Simulation summary

Within GGA-PBE, zinc-blende SiGe [F-43m] is found to have a total-energy difference E − E_I-4m2 of 4.57 meV per atom.
GeSb2Se4 [R-3m] was studied in GGA-PBE (remark: doubtful: it includes the strain energy of another functional's geometry), where its total-energy difference E − E_I-4m2 equals 132.1 meV per atom.